* alpha-dimagnesium tricarbide, Re_Mg, doped with 6.25% rhenium: PBEsol (remark: doubtful) net spin moment of the cell 0.100 μB, largest spin moment on one atom 0.028 μB
* Nb4Mn5Al (#123), v_Mn^{0} (next to 6 Mn and 8 Nb), 40-atom supercell: PBEsol (remark: doubtful) net spin moment of the cell 5.058 μB
* RbKAuP (#40), Si_P, sublattice concentration 1/8: PBEsol net spin moment of the cell 1 μB, largest spin moment on one atom 0.180 μB
* MoOBr4 (#79), Br_i^{0}, 30-atom supercell: mBEEF net spin moment of the cell 1.001 μB, largest spin moment on one atom 0.519 μB
* α-phosphorus(V) nitride (#15), O_N (site 2 of 3), sublattice concentration 1/20: r2SCAN net spin moment of the cell 1 μB, largest spin moment on one atom 0.167 μB
* AgRhGeS4 (#74), As_S (next to 1 Ag, 1 Ge and 2 Rh), sublattice concentration 1/16: MS0 (remark: doubtful: the moment doesn't fit the electron count, so bands are partly filled on this k-mesh) net spin moment of the cell 0.555 μB, largest spin moment on one atom 0.088 μB
* ordered Ga0.2Al0.8N (#8), v_N^{0} (site 5 of 5), 50-atom supercell: PBEsol (remark: doubtful: the moment doesn't fit the electron count, so bands are partly filled on this k-mesh) net spin moment of the cell 0.567 μB, largest spin moment on one atom 0.024 μB
* ReSTe (#216), Ge_Re, sublattice concentration 1/16: optB86b-vdW (remark: doubtful: the moment doesn't fit the electron count, so bands are partly filled on this k-mesh) net spin moment of the cell 1.755 μB, largest spin moment on one atom 0.440 μB
* ordered Mg2Sn1.5Ge1.5O8 (#156), v_Mg^{0} (site 1 of 4), 26-atom supercell: rMGGAC net spin moment of the cell 2 μB, largest spin moment on one atom 0.496 μB
* Ag2CrGaF8 (Cmmm), neutral F vacancy (next to 1 Ga), 24-atom cell: r²SCAN+rVV10 net spin moment of the cell 7 μB, largest spin moment on one atom 2.529 μB
* wurtzstannite CZGeS, vanadium-for-copper substitution, sublattice concentration 1/8: TM net spin moment of the cell 3.925 μB, largest spin moment on one atom 2.492 μB
* Zn2InPN4 (#31), Zr_In, sublattice concentration 1/4: r²SCAN+D3(BJ)-ATM (remark: doubtful: the moment doesn't fit the electron count, so bands are partly filled on this k-mesh) net spin moment of the cell 0.689 μB, largest spin moment on one atom 0.287 μB